First-principles data

crystal; symmetry; method; remark; net magnetic moment μ [μB per atom]
AlKS2; No. 33; HSEsol; -; 0.00
B6Tb2W; No. 191; PBE; 4f moments left out; 0.00
Mo3S4; No. 2; r2SCAN; -; 0.08
Tl2AuGaSe4; I4/mcm; r2SCAN+rVV10; -; 0.00
F10FeMn3; No. 2; PBE; -; 0.64
PdSbTb; No. 216; PBE; 4f moments left out; 0.00
LiMnSnO4; Imma; PBE; -; 0.00
InScTe3; No. 70; r2SCAN; -; 0.00
Cl5O2S2; No. 146; r2SCAN+rVV10; -; 0.00
AgPd3Sc2Si4; No. 129; r2SCAN; -; 0.00
MgAlVO4; P41; r2SCAN+U; -; 0.00
Mg3BN3; P4/mmm; r2SCAN; -; 0.00
Ag2Cs2Te4Zr; No. 21; r2SCAN+rVV10; -; 0.00
Ba3Cd5Pt; No. 5; r2SCAN; -; 0.00
Ba3CrLaO12Tc3; No. 25; r2SCAN+U; -; 0.00
Co4SnTh; No. 216; r2SCAN; the magnetic order is undecided; 0.99